DFT results

* LiScAs2O7 (space group C2): LDA cell volume per atom 12.1 Å³ per atom
* niobium tungsten selenide (NbWSe4), two-dimensional structure: GGA-PBEsol near-Fermi-level density of states (DOS, window half-width ≈ 0.2 eV) 0.591 states/eV per atom
* TaNbCN (space group P31m): PET-OMAD-S (machine-learned potential) Hill shear modulus 162.2 GPa, E_Hill 409.3 GPa, single-crystal elastic constant C11 479.0 GPa, single-crystal elastic constant C12 165.6 GPa, single-crystal elastic constant C13 161.4 GPa, single-crystal elastic constant C33 664.1 GPa
* ordered Hg0.5Zn0.5Se (space group P3m1), +1% uniaxial strain along [0001]: SevenNet-l3i5 (machine-learned potential) energy difference ΔE with respect to the unstrained lattice 0.589 meV per atom, uniaxial stress σ (positive in tension) 0.697 GPa